Calculated properties

Mn2TlSe4 (space group P2/m, No. 10) by r²SCAN+rVV10 → field gradient Vzz (Tl) -10.5 ×10²¹ V/m², field gradient's asymmetry (Tl) 0.14
CaTaNbO6 (space group P-31c) by r²SCAN → shear modulus 53.7 GPa, Young's modulus 139 GPa, Poisson ratio 0.30, density 5.70 g/cm³, hydrostatic bulk modulus 97.2 GPa, universal anisotropy index 1.2
CdKRb2F6 (space group P2_1/c, No. 14) by r²SCAN → formation energy -2.54 eV/atom
KNpO11N3 (space group C2/c, No. 15) by r²SCAN+U → sizes of spin moments (with spin-orbit coupling, Np) 0.72 μB, net spin moment (with spin-orbit coupling) 0.93 μB per formula unit
InNi2Ca6 (space group Immm, No. 71) by r²SCAN → mean Bader charge (Ca) 1.16 e, mean Bader charge (Ni) -1.88 e, mean Bader charge (In) -2.56 e
Mo2Hf (space group Fd-3m, No. 227) by r²SCAN → shear modulus 71.1 GPa, Young's modulus 191 GPa, Poisson ratio 0.34, density 11.4 g/cm³, hydrostatic bulk modulus 205 GPa, universal anisotropy index 0.06 [expt.: Mo2Hf (phase not stated): density 11.5 g/cm³ (approximate)]
SnAg6Te4 (space group Fmm2, No. 42) by r²SCAN+rVV10 → calculated band gap with spin-orbit coupling 0.00 eV
Zr2AlSn3 (space group Amm2) by r²SCAN → bulk modulus 96 GPa
C4H7CuNO5 (space group P2_1/c, No. 14) by r²SCAN+rVV10 shifted to the HSE06 gap → onset of direct absorption at 1 per μm 4.46 eV, calculated onset above band gap 0.43 eV, onset of direct absorption at 10 per μm 5.75 eV, direct absorption at 589 nm 0.00 per μm, efficiency of an ideal solar cell 0.5 μm thick by direct absorption 0.0 %
C7H12ClNO6 (space group P-1, No. 2) by r²SCAN+rVV10 → electron mass (at 12° from the normal to the ac plane) 2.5 m_e, electron mass (at 9° from a) 3.2 m_e
ScCoO3 (space group Pnma, No. 62) by r²SCAN+U → elastic constant (C11) 468 GPa, elastic constant (C12) 161 GPa, elastic constant (C13) 194 GPa, elastic constant (C22) 364 GPa, elastic constant (C23) 127 GPa, elastic constant (C33) 373 GPa
ZrCaO3 (space group Cmcm, No. 63) by r²SCAN → electron mass (along b) 0.49 m_e, electron mass (along c) 0.52 m_e, electron mass (along a) 2.4 m_e
Fr2NaCmF6 (space group Fm-3m, No. 225) by r²SCAN → volume 19.9 Å³/atom
Ba3SiS5 (space group I4/mcm, No. 140) by r²SCAN+rVV10 → hole mass (in the ab plane) 1.1 m_e, hole mass (along c) 0.45 m_e
Ce2SbO2 (space group I4/mmm) by r²SCAN → colour CIELAB (L*) 62, colour CIELAB (a*) 0.00, colour CIELAB (b*) 7, colour CIELAB (C*) 7
CsBaPO4 (space group P21/m) by r²SCAN → electron density of states mass 0.49 m_e, effective density of conduction states at 300 K 8.6e+18 per cm³, distance to the next conduction band 0.66 eV, hole mass 11 m_e, hole density of states mass 19 m_e, effective density of valence states at 300 K 2e+21 per cm³